Computed values

CsKTl2O2 (Cm) by GGA-PBEsol → formation energy -0.97 eV/atom